Zn₂Rh₂Si [P4/mbm]
functional: r²SCAN
unscreened plasma energy of free electrons: 4.97 eV
least unscreened plasma energy over polarisations: 3.77 eV
lowest plasmon: 15.05 eV
sunlight absorbed by an opaque piece: 47 %
daylight through a 10 nm film: 33 %
width of hyperbolic range: 0.66 eV

GaAgBa₂ [P4/mmm]
functional: r²SCAN
unscreened plasma energy of free electrons: 3.65 eV
least unscreened plasma energy over polarisations: 3.53 eV
lowest plasmon: 9.07 eV
plasmonic quality −ε1/ε2 at 633 nm: 0.44
sunlight absorbed by an opaque piece: 40 %
daylight through a 10 nm film: 45 %

Ti4Nb3Bi [P4/mmm]
functional: r²SCAN
unscreened plasma energy of free electrons: 2.59 eV
least unscreened plasma energy over polarisations: 2.48 eV
lowest plasmon: 18.59 eV
plasmonic quality −ε1/ε2 at 633 nm: 0.06
sunlight absorbed by an opaque piece: 40 %
daylight through a 10 nm film: 21 %

Ir₅Sc₂SiB₂ [P4/mbm]
functional: r²SCAN
unscreened plasma energy of free electrons: 3.32 eV
least unscreened plasma energy over polarisations: 1.96 eV
lowest plasmon: 23.03 eV
sunlight absorbed by an opaque piece: 50 %
daylight through a 10 nm film: 22 %
width of hyperbolic range: 0.21 eV

GaPdRuSc [F-43m]
functional: r²SCAN
unscreened plasma energy of free electrons: 2.92 eV
lowest plasmon: 14.08 eV
sunlight absorbed by an opaque piece: 46 %
daylight through a 10 nm film: 30 %
mean interband ε2 from 800 to 2500 nm: 42

Ag₆CaSr₂ [P6/mmm]
functional: r²SCAN
unscreened plasma energy of free electrons: 5.21 eV
least unscreened plasma energy over polarisations: 4.37 eV
lowest plasmon: 4.04 eV
width of clear window above plasmon: 0.00 eV
plasmonic quality −ε1/ε2 at 633 nm: 0.82
sunlight absorbed by an opaque piece: 33 %

dinickel phosphide (Ni₂P) [Fm-3m]
functional: r²SCAN
unscreened plasma energy of free electrons: 6.78 eV
lowest plasmon: 21.47 eV
plasmonic quality −ε1/ε2 at 633 nm: 0.40
sunlight absorbed by an opaque piece: 37 %
daylight through a 10 nm film: 42 %
mean interband ε2 from 800 to 2500 nm: 13

CuNi₂Ca [R-3m]
functional: r²SCAN
unscreened plasma energy of free electrons: 3.05 eV
least unscreened plasma energy over polarisations: 2.59 eV
lowest plasmon: 8.78 eV
plasmonic quality −ε1/ε2 at 633 nm: 0.37
sunlight absorbed by an opaque piece: 39 %
daylight through a 10 nm film: 28 %

Chevrel-phase Mo₆SnS₈
functional: r²SCAN
unscreened plasma energy of free electrons: 1.65 eV
least unscreened plasma energy over polarisations: 1.51 eV
lowest plasmon: 22.16 eV
sunlight absorbed by an opaque piece: 60 %
daylight through a 10 nm film: 30 %
width of hyperbolic range: 0.00 eV

Ga₄Re [Im-3m]
functional: r²SCAN
unscreened plasma energy of free electrons: 4.10 eV
lowest plasmon: 14.68 eV
sunlight absorbed by an opaque piece: 59 %
daylight through a 10 nm film: 50 %
mean interband ε2 from 800 to 2500 nm: 9.1

Cu₂O₂F [I4/mmm]
functional: r²SCAN
unscreened plasma energy of free electrons: 1.90 eV
lowest plasmon: 0.55 eV
width of clear window above plasmon: 0.09 eV
plasmonic quality −ε1/ε2 at 633 nm: 0.54
sunlight absorbed by an opaque piece: 49 %
daylight through a 10 nm film: 61 %

V4IrGaC2 [P-6m2]
functional: r²SCAN
unscreened plasma energy of free electrons: 3.36 eV
least unscreened plasma energy over polarisations: 1.92 eV
lowest plasmon: 13.28 eV
plasmonic quality −ε1/ε2 at 633 nm: 0.00
sunlight absorbed by an opaque piece: 39 %
daylight through a 10 nm film: 15 %

Ti3WC4 [R-3m]
functional: r²SCAN
unscreened plasma energy of free electrons: 4.35 eV
lowest plasmon: 12.54 eV
sunlight absorbed by an opaque piece: 47 %
daylight through a 10 nm film: 34 %
width of hyperbolic range: 0.00 eV
mean interband ε2 from 800 to 2500 nm: 37

BaCu2Zn5 [Immm]
functional: r²SCAN
unscreened plasma energy of free electrons: 5.52 eV
least unscreened plasma energy over polarisations: 4.68 eV
lowest plasmon: 10.71 eV
plasmonic quality −ε1/ε2 at 633 nm: 1.2
sunlight absorbed by an opaque piece: 24 %
daylight through a 10 nm film: 29 %

SrAuZn2Sn [Imm2]
functional: r²SCAN
unscreened plasma energy of free electrons: 5.52 eV
least unscreened plasma energy over polarisations: 5.08 eV
lowest plasmon: 11.63 eV
plasmonic quality −ε1/ε2 at 633 nm: 0.51
sunlight absorbed by an opaque piece: 36 %
daylight through a 10 nm film: 27 %

Au₃AgLa₂Si₄ [P-4m2]
functional: r²SCAN
unscreened plasma energy of free electrons: 4.17 eV
least unscreened plasma energy over polarisations: 3.03 eV
lowest plasmon: 13.41 eV
sunlight absorbed by an opaque piece: 44 %
daylight through a 10 nm film: 23 %
width of hyperbolic range: 0.00 eV